With PBEsol, we obtain for Cu2HgGeS2Se2 (#5) a Hill-averaged shear modulus GH of 26.30 GPa, a Hill-averaged Young's modulus of 70.36 GPa, a VRH Poisson's ratio of 0.338, an aggregate compressional wave velocity VP of 4.181 km/s, a polycrystalline shear wave velocity of 2.070 km/s and a θD from the mean sound velocity of 250.5 K.

Calculations on Mg2AgGaTe4 (#121) with PET-OMAD-S (machine-learned potential) yield a Hill-averaged shear modulus GH of 14.58 GPa, a Hill-averaged Young's modulus of 38.86 GPa, a C11 of 52.12 GPa, a C12 of 32.76 GPa, a C13 of 32.11 GPa and a C33 of 51.20 GPa.

With PET-OMAD-S+D3(BJ) (machine-learned potential), we obtain for InGa3Al2P6 (#21) a Hill-averaged shear modulus GH of 40.07 GPa, a Hill-averaged Young's modulus of 103.5 GPa, a VRH Poisson's ratio of 0.291, an empirically predicted hardness HV of 6.050 GPa, an aggregate compressional wave velocity VP of 5.973 km/s and a polycrystalline shear wave velocity of 3.243 km/s.

Calculations on NbWMoC3 (#8) with PET-OMAD-S (machine-learned potential) yield a Hill-averaged shear modulus GH of 198.5 GPa, a Hill-averaged Young's modulus of 492.0 GPa, a VRH Poisson's ratio of 0.239, an aggregate compressional wave velocity VP of 7.358 km/s, a polycrystalline shear wave velocity of 4.309 km/s and a θD from the mean sound velocity of 648.0 K.

With r2SCAN, we obtain for BaLaPt2Zn2 (P-3m1) a Hill-averaged shear modulus GH of 13.02 GPa, a Hill-averaged Young's modulus of 36.72 GPa, a C11 of 101.3 GPa, a C12 of 85.30 GPa, a C13 of 48.97 GPa and a C33 of 72.06 GPa.

Calculations on Ti2Mo2C3 (I4/mmm) with PET-OMat-S (machine-learned potential) yield a Hill-averaged shear modulus GH of 128.0 GPa, a Hill-averaged Young's modulus of 324.2 GPa, a C11 of 500.1 GPa, a C12 of 134.7 GPa, a C13 of 106.3 GPa and a C33 of 401.4 GPa.

Calculations on CaGeF6 (#225) with vdW-DF2 yield a Hill-averaged shear modulus GH of 25.10 GPa, a Hill-averaged Young's modulus of 66.07 GPa, a total-energy difference E − E_R-3 of 12.70 meV per atom and a VRH Poisson's ratio of 0.316.

With MACE-MPA-0 (machine-learned potential), we obtain for ZrTa2MoSi2 (#8) a Hill-averaged shear modulus GH of 99.98 GPa, a Hill-averaged Young's modulus of 259.0 GPa, a VRH Poisson's ratio of 0.295, an aggregate compressional wave velocity VP of 5.780 km/s, a polycrystalline shear wave velocity of 3.115 km/s and a θD from the mean sound velocity of 408.7 K.

With PBEsol, we obtain for Pd5AgSe (#123) a Hill-averaged shear modulus GH of 48.73 GPa, a Hill-averaged Young's modulus of 133.0 GPa, a C11 of 208.6 GPa, a C12 of 148.0 GPa, a C13 of 136.7 GPa and a C33 of 214.7 GPa.

Calculations on AgAl7 (#10) with EAM (force field) yield a Hill-averaged shear modulus GH of 26.84 GPa, a Hill-averaged Young's modulus of 72.99 GPa, a VRH Poisson's ratio of 0.360, an aggregate compressional wave velocity VP of 5.757 km/s, a polycrystalline shear wave velocity of 2.692 km/s and a θD from the mean sound velocity of 353.5 K.

Calculations on Ir3S8 (#148) with PET-OMAD-S (machine-learned potential) yield a Hill-averaged shear modulus GH of 82.54 GPa, a Hill-averaged Young's modulus of 197.4 GPa, a C11 of 227.5 GPa, a C12 of 56.73 GPa, a C13 of 58.20 GPa and a C33 of 178.7 GPa.

With PET-OMat-S (machine-learned potential), we obtain for ZnCdHg2SeTe3 (#25) a Hill-averaged shear modulus GH of 15.21 GPa, a Hill-averaged Young's modulus of 40.11 GPa, a highest zone-center phonon frequency of the computed cell of 165.0 cm-1, an E_mix (ref. Cd2Hg2SeTe3 and Zn2Hg2SeTe3, both Pmm2) of 7.249 meV per atom, a VRH Poisson's ratio of 0.319 and an aggregate compressional wave velocity VP of 2.961 km/s.

Calculations on laurite (RuS2) with PET-OMAD-S (machine-learned potential) yield a Hill-averaged shear modulus GH of 119.6 GPa, a Hill-averaged Young's modulus of 291.4 GPa, a C11 of 397.4 GPa, a C12 of 60.07 GPa, a C44 of 94.70 GPa and a VRH Poisson's ratio of 0.218.

With MACE-MPA-0 (machine-learned potential), we obtain for KBaSrO6I (#146) a Hill-averaged shear modulus GH of 18.87 GPa, a Hill-averaged Young's modulus of 49.34 GPa, a C11 of 65.40 GPa, a C12 of 18.53 GPa, a C13 of 35.02 GPa and a C33 of 88.86 GPa.

Calculations on V3Si2Ge4 (C2) with MACE-MPA-0 (machine-learned potential) yield a Hill-averaged shear modulus GH of 118.7 GPa, a Hill-averaged Young's modulus of 290.2 GPa, a highest zone-center phonon frequency of the computed cell of 335.8 cm-1, an E_mix (ref. VGe2 and VSi2, both P6222) of 22.94 meV per atom, a VRH Poisson's ratio of 0.223 and an aggregate compressional wave velocity VP of 7.089 km/s.

With PBEsol, we obtain for SrZn2P2 (I4/mmm) a Hill-averaged shear modulus GH of 23.84 GPa, a Hill-averaged Young's modulus of 63.67 GPa, a C11 of 155.4 GPa, a C12 of 18.76 GPa, a C13 of 32.74 GPa and a C33 of 105.8 GPa.